First-principles data

formula; space group; method; average volume per atom [Å3/atom]
cubic FrKScAgCl6; No. 216; r2SCANh; 28.3
Ta4Pt4Al3In; P-43m; r2SCAN+SOC; 18.7
tetragonal HfTa4Si3; No. 140; PET-OMat-S (machine-learned potential); 16.3
monoclinic MgZn2SSe2; No. 8; WC; 23.1